Computed values

Calculations on substitutional silicon on an hafnium site in a-Hf41Si11N48 (avg. over sites) with PBEsol on r2SCAN geometries (remark: not checked against measurements; a learned potential made the glass; some hops don't start from their lowest state; sites were chosen for an easy hop of the host's atom) yield a jump barrier into an adjacent hafnium vacancy of 0.66 eV.

Calculations on substitutional bismuth on an hafnium site in a-Hf41Si11N48 (avg. over sites) with RPBE on r2SCAN geometries (remark: not checked against measurements; a learned potential made the glass; other atoms move most in some hops; sites were chosen for an easy hop of the host's atom) yield a jump barrier into an adjacent hafnium vacancy of 0.74 eV.